DFT results

Compound, Symmetry, Functional, Calculated energy gap [eV]
orthorhombic CdZn2F6, Pnma, HSE06 hybrid DFT, 5.5